According to PBEsol, Ag1 Cu1 F2 Pb2 S2 in P-4m2 has a volume of 17.5 Å³/atom.